Computed values

m-HfO$_{2}$, Mo interstitial, charge +2, spin 1, about Ci symmetry, nucleus: O with 4 Hf at 2.18 to 2.44 Å and 1 Mo at 2.37 Å, 2.37 Å from the atom with the most spin, mean of 2 alike by r2SCAN on HSE06 geometries (remark: the ground state is unsure; in a test radical the isotropic part was over 25% off the all-electron value) => isotropic part of the ¹⁷O hyperfine tensor -0.16 MHz, anisotropic ¹⁷O hyperfine coupling constant b (A∥ = a + 2b) 0.92 MHz
diamond cubic Si (space group #227), Rh interstitial, charge 0, spin 1/2, about C2v symmetry, nucleus: Si with 4 Si at 2.36 Å, 6.05 Å from the atom with the most spin, mean of 4 alike by r2SCAN on HSE06 geometries (remark: sensitive to the k-mesh; the isotropic part lacks core polarization) => A$_{iso}$(²⁹Si) -3.48 MHz, A$_{dip}$(²⁹Si) (A∥ = A$_{iso}$ + 2A_dip) -0.91 MHz
gas-phase dissociative electron attachment e⁻ + SiCl2(OtBu) → SiCl2⁻ + OtBu by B2GP-PLYP-D3(BJ)//ωB97X-D3(BJ) (remark: not checked against measurements) => thermodynamic energy threshold E$_{thr}$ at 0 K 2.06 eV
phosphorus at a coherent Σ3 (111)[1-10] twin boundary in face-centered cubic rhodium, substituting for Rh, 1.33 solute atoms per nm² by LAK + Landauer transport (remark: the same calculation in r2SCAN missed its lab check on pure metals' clean boundaries; may not be converged) => ΔRA relative to the clean boundary 0.0831 fΩ m², AR 0.150 fΩ m², average electron reflection coefficient 25.2 %, Landauer conductance divided by cross-sectional area 1.674 ×10¹⁵ S/m²
hydroxylated monoclinic ZrO2(-111), with 4.5 bridging OH per nm², reaction O-H* + (O)2Zr(C5H5)(NMe2)* → (O)3Zr(C5H5)* + HNMe2 (later ligand exchange; following O-H* + ZrCp(NMe2)3 → O-Zr(C5H5)(NMe2)2* + HNMe2 and then O-H* + O-Zr(C5H5)(NMe2)2* → (O)2Zr(C5H5)(NMe2)* + HNMe2; the grafted Zr is bonded to three O of the surface), 1.33 nm² cell by transition-state theory on rev-vdW-DF2//r2SCAN+rVV10 (remark: r2SCAN+rVV10 missed its lab check on barriers; the products lie above the transition state) => log₁₀ of the first-order rate constant for barrier crossing at 100 °C, in s⁻¹ 0.3, log₁₀ of the first-order rate constant for barrier crossing at 200 °C, in s⁻¹ 2.9, log₁₀ of the first-order rate constant for barrier crossing at 300 °C, in s⁻¹ 4.7, log₁₀ of the first-order rate constant for barrier crossing at 400 °C, in s⁻¹ 5.9
first transition state in the aqueous cleavage of the Si-Si bond of Si(SiH3)2(OH)-SiH3 (a cluster model of silicon) by HF2⁻, no further explicit waters, etchant at 1 mol/L, associative path; at this point: Si-F forms and H transfer by B3LYP-D4/C-PCM => distance between the central Si and the leaving Si 2.370 Å, imaginary frequency magnitude 141 cm-1, silicon–fluorine separation along the forming bond 2.326 Å, ∠(incoming group···central atom–leaving group) 173 deg
free-standing 2H-MoSe$_{2}$ monolayer with Se at the Mo site by rev-vdW-DF2 (remark: such values missed their lab check) => (+/0) charge transition level above the VBM -0.04 eV, (+/0) charge transition level below the CBM 1.54 eV, vacuum-aligned ε(+1/0) -5.58 eV, (0/−) charge transition level above the VBM 1.08 eV, (0/−) charge transition level below the CBM 0.41 eV, vacuum-aligned ε(0/-1) -4.45 eV
CH$_{3}$-functionalized a-SiO$_{2}$ with 4.1 Si-CH$_{3}$ sites per nm², C atom (in a molecule with no bond to the surface; bonded to H and 2 C) of intact adsorbed hexafluoroacetylacetone (enol), coverage 0.69 per nm² by HSE06 ΔSCF on r2SCAN+rVV10 geometries (remark: its lab check passed, but had no case like this; one small patch, and a learned potential made the glass; at best metastable, as a reacted form is lower) => C 1s binding energy (referenced to the vacuum level of the adsorbate-free surface, calibrated to one measured line) 290.53 eV
the second transition state in the aqueous cleavage of the Si-O bond of Si(OH)3-OSn(OH)3 (a cluster model of a silicate of Sn) by OH⁻, 3 further explicit waters, etchant at 1 mol/L, associative path; at this point: Si-O breaks by B3LYP-D4/C-PCM => Si(central)–O(leaving) bond length 2.230 Å, imaginary frequency magnitude 147 cm-1
Ga$_{2}$O$_{3}$ (space group #12), β-gallia-type structure, axes b < c < a, β = 104°, in compression along [100], other stresses relaxed by r²SCAN => stored elastic energy at 10% strain in compression 42.7 meV per atom, stored elastic energy at 12% strain in compression 55.3 meV per atom
bare Cu$_{2}$O(111) surface, ordered monolayer of the sulfonic acid C12H26O3S (R-SO3H → RSO3* + H*, R = dodecyl, H* on a surface anion), 4.84 molecules per nm², 3 per cell by rev-vdW-DF2 (remark: this kind of calculation missed its lab check; such tilts were far too large; a non-stoichiometric surface may be more stable; not every molecule is bonded to the surface; protons moved, so the layer isn't quite the equation's product; includes a rearrangement of the surface) => mean θ$_{tilt}$ (tail axis to surface normal) 34 deg
gas-phase DEA reaction CHClBrI + e⁻ → CHClI + Br⁻ by ωB97M-V//ωB97X-D3(BJ) (remark: not checked against measurements) => thermodynamic energy threshold E$_{thr}$ at 0 K -0.78 eV